Calculated properties

At the RPBE level, the Au vacancy on Al-terminated P21/m AuAl(001) (ideal cut, lowest-energy termination, cell with β = 92°) (remark: the same calculation in r2SCAN missed its lab check on pure metals' adatoms; its lowest form is Au vacancy plus Al on Au's site plus Au on Al's site; a lower path may exist; may depend on the cell's size; may not be converged with the cell's size; this ideal face wouldn't be stable in equilibrium) shows an energy barrier to migration at right angles to [010] of 1.03 eV and an E_saddle (⊥ [010], relative to the unreconstructed defect) of 0.34 eV.

At the PBE0-D3(BJ)//ωB97X-D3(BJ) level, gaseous TaF5(NMe3) (name: pentafluoro(trimethylamine)tantalum) (remark: not checked against measurements) shows a first vertical ionization energy of 11.14 eV, an adiabatic ionisation potential (AIP) for forming the cation as weakly bound fragments of 8.60 eV, an adiabatic electron affinity of 0.35 eV and a vertical electron detachment energy of the anion of 1.11 eV.

At the HSE06 (partly with r2SCAN force constants) + T-matrix and Boltzmann transport level, Gd on Si's site in diamond cubic Si (Fd-3m) (charge +1, Gd relaxed off the site, no free-carrier scattering) (remark: the same calculation in r2SCAN missed its lab check on dopants that give free carriers; rough, as it's largely extrapolated to long waves; from a small supercell, whose images affect the defect strongly) shows a phonon thermal conductivity at 300 K and a defect density of 1 × 10²¹ cm⁻³ of 13.8 W m-1 K-1.

At the rev-vdW-DF2//r2SCAN+rVV10 level, the reaction RuCp2 → Ru(C5H5)* + C5H5* (RuCp2 = bis(cyclopentadienyl)ruthenium) on Ru(0001)-(2×2)-O (0.25 ML, hcp sites) (1.01 nm² cell) (remark: not checked against measurements) shows a ΔE_rxn (separated reactants → adsorbed products, surface annealed) of -1.24 eV.